Calculated properties

compound, symmetry, case, method, remark, result
TaNbRu5Co, P4/mmm, "Ni substituting for Co, 1 in 4", BEEF-vdW, -, density of states within about 0.4 eV of the Fermi level 1.087 states/eV per atom
HfNiAl5, "P4/mmm, No. 123", "hafnium-site zirconium (Zr_{Hf}), site fraction 1/4", r²SCAN+rVV10, -, density of states within about 0.4 eV of the Fermi level 0.348 states/eV per atom
Ag9In4, "P-43m, No. 215", "neutral vacancy on the silver sublattice (V_{Ag}) (site 5 of 6), 52 atoms/cell", SOGGA, -, density of states within about 0.4 eV of the Fermi level 0.219 states/eV per atom
Ti2IrSi2, "C2/m, No. 12", "iridium-site ruthenium (Ru_{Ir}), site fraction 1/6", sX-LDA, -, density of states within about 0.4 eV of the Fermi level 0.505 states/eV per atom
ZrTaCr2O8, "Cmmm, No. 65", -, MGGAC, -, density of states within about 0.4 eV of the Fermi level 0.228 states/eV per atom; spin polarisation near the Fermi level 99.92 %; largest spin moment on one atom 2.579 μB
HfNb2Se6, -, "Ta substituting for Nb in a sheet, 1 in 6", WC, "doubtful: the cells may differ in a second way, such as a distortion that only some of them made, so their differences needn't come from the stated change", density of states within about 0.4 eV of the Fermi level 0.361 states/eV per atom
LiRuO3, C2/m, -, MS0, -, density of states within about 0.4 eV of the Fermi level 0.433 states/eV per atom
La4As2SbBi, "P2/m, No. 10", "lanthanum-site lutetium (Lu_{La}) (next to 3 As, 2 Bi and 1 Sb), site fraction 1/16", HSE, -, density of states within about 0.4 eV of the Fermi level 0.097 states/eV per atom
Ti2CAs, "P63/mmc, No. 194", "arsenic-site aluminum (Al_{As}), with 5.56% aluminum", HSE, -, density of states within about 0.4 eV of the Fermi level 0.420 states/eV per atom
LaCr4Al8, "C2/m, No. 12", "aluminum-site lead (Pb_{Al}) (14-fold site), site fraction 1/16", LDA, -, density of states within about 0.4 eV of the Fermi level 0.825 states/eV per atom; spin polarisation near the Fermi level -3.03 %; net spin moment of the cell 3.3 μB; largest spin moment on one atom 0.608 μB
Ti3Ni4, R-3, "Pt substituting for Ni (8-fold site), 1 in 16", HSE, -, density of states within about 0.4 eV of the Fermi level 0.499 states/eV per atom
SrIr4Zn8, "C2/m, No. 12", "neutral iridium-on-zinc antisite (Ir_{Zn}) (next to 4 Ir and 6 Zn), 26 atoms/cell", GGA-PBEsol, -, density of states within about 0.4 eV of the Fermi level 0.481 states/eV per atom
Mn2Au9Ag, P4/mmm, -, SOGGA, not the ground state, density of states within about 0.4 eV of the Fermi level 0.462 states/eV per atom; spin polarisation near the Fermi level -36.42 %; largest spin moment on one atom 4.127 μB
HfTa2Nb3N6, "P-6m2, No. 187", "neutral interstitial carbon (C_{i}), 48 atoms/cell", AM05, -, density of states within about 0.4 eV of the Fermi level 0.241 states/eV per atom
SbPTe3, "C2/m, No. 12", -, r²SCAN+D4, -, density of states within about 0.4 eV of the Fermi level 0.143 states/eV per atom
Ca2Ir4ZnP3, P-4m2, -, HISS, -, density of states within about 0.4 eV of the Fermi level 0.293 states/eV per atom
Hf3Pd4, "R-3, No. 148", -, GGA-PBEsol, -, density of states within about 0.4 eV of the Fermi level 0.645 states/eV per atom
NbIr2Cu, "I4/mmm, No. 139", -, r²SCAN, -, density of states within about 0.4 eV of the Fermi level 0.559 states/eV per atom; shear modulus (Hill average) 109.6 GPa; Young's modulus (Hill average) 290.0 GPa; elastic constant C11 366.9 GPa; elastic constant C12 200.8 GPa; elastic constant C13 241.3 GPa
LaPd4Zn, "Cmmm, No. 65", -, r²SCAN, -, density of states within about 0.4 eV of the Fermi level 0.346 states/eV per atom
Hf3Ta2NbC6, "P-3m1, No. 164", "hafnium-site lead (Pb_{Hf}) (site 2 of 2), site fraction 1/9", vdW-DF2, -, density of states within about 0.4 eV of the Fermi level 0.307 states/eV per atom
Ta2WGe6, "C222, No. 21", "germanium-site gallium (Ga_{Ge}) (next to 5 Ge, 2 Ta and 3 W), site fraction 1/24", r²SCAN, -, density of states within about 0.4 eV of the Fermi level 0.295 states/eV per atom
ZrCrB, "P4/nmm, No. 129", "neutral vacancy on the zirconium sublattice (V_{Zr}), 24 atoms/cell", LDA, -, density of states within about 0.4 eV of the Fermi level 0.680 states/eV per atom; largest spin moment on one atom 0.000 μB
Ni6ZnAl8, "R-3, No. 148", "aluminum-site copper (Cu_{Al}) (11-fold site), site fraction 1/16", rMS-RPBEl, -, density of states within about 0.4 eV of the Fermi level 0.383 states/eV per atom
IrRh4Al5, "P4/mmm, No. 123", -, LDA, -, density of states within about 0.4 eV of the Fermi level 0.324 states/eV per atom